Simulation summary

compound	space group	theory	volume [Å³/atom]
SiPN3	C2/c, no. 15	DFT-r2SCAN	8
MnCr2WB4	Imm2, no. 44	DFT-PBE	9